Calculated properties

According to r2SCAN+rVV10, polar orthorhombic (Pca21) HfO2 with Si on 6.25% of the cation sites, with the dopants filling adjacent cation planes in turn, normal to the polar phase's c axis (stress-free, Hf30Si2O64 cell) has an average Bader charge of Si of 3.31 e, an average Bader charge of Hf of 2.73 e and an average Bader charge of O of -1.38 e. According to r2SCAN+rVV10, Si-doped antipolar orthorhombic Pbca ZrO2 with 6.25% of the cation sites occupied by Si (clamped to the polar phase's (111) plane at -2% biaxial strain, in its own lowest orientation, one quasi-random Zr30Si2O64 cell) has an average Bader charge of Si of 3.29 e, an average Bader charge of Zr of 2.69 e and an average Bader charge of O of -1.36 e. At the r2SCAN+rVV10 level, tetragonal (P42/nmc) Hf0.5Zr0.5O2 doped with 6.25 at.% Si (cation basis) (clamped to the polar phase's (001) plane at 0% biaxial strain, in its own lowest orientation, one quasi-random Hf15Zr15Si2O64 cell) (remark: the tetragonal cell is distorted, and is tetragonal only on average) shows an average Bader charge of Si of 3.31 e, an average Bader charge of Hf of 2.73 e, an average Bader charge of Zr of 2.70 e and an average Bader charge of O of -1.37 e. According to r2SCAN+rVV10, orthorhombic Pca2₁ ZrO2 with Si on 12.5% of cation sites, the dopants ordered in consecutive neighbouring cation planes perpendicular to the polar phase's a axis (stress-free, Zr28Si4O64 cell) has an average Bader charge of Si of 3.30 e, an average Bader charge of Zr of 2.69 e and an average Bader charge of O of -1.38 e.